Compound	Space group	Case	Functional	Theoretical electronic band gap [eV]	expt.
cubic lanthanum aluminium oxide	Pm-3m	(111) plane strained biaxially by +2%, remaining dimensions unchanged	GW (G0W0@PBE)	4.65	unstrained LaAlO3 (perovskite, R-3c): band gap 5.6 eV